Computed values

Calculations on the cubic lithium sulfide (110)/orthorhombic LiC(112) heterojunction, coincidence cell 3 with r2SCAN+rVV10 with HSE06 band edges yield a valence band offset ΔE$_{v}$ (positive if lower in LiC) of 1.10 eV and a conduction band offset ΔE$_{c}$ (positive if lower in LiC) of 0.784 eV.